{"compound": "Mn3Fe9Co2Ni", "space_group": "Cm", "method": "DFT-r2SCAN", "total magnetic moment per atom [Bohr magnetons per atom]": 2.68}
{"compound": "ordered ZrSe0.25S1.75", "space_group": "R3m", "method": "DFT-r2SCAN", "me* [m_e]": 0.33}
{"compound": "LaIrIn4", "space_group": "Pmma", "system": "(001) slab, 14.9 Å thin film", "method": "vdW-DF-C09", "mean density of states in a window of roughly ±0.2 eV centred on EF [states/eV per atom]": 0.422}
{"compound": "SrGe2O5", "space_group": "P-1", "system": "point defect V_Ge× (site 3 of 3), supercell size: 48 atoms, reference: pure elements", "method": "PET-OMat-S (machine-learned potential)", "ΔEf [eV]": 8.18}